## NaVSe2 in R-3m
PET-OMat-S (machine-learned potential) results
volume per atom: 21.2 Å³ per atom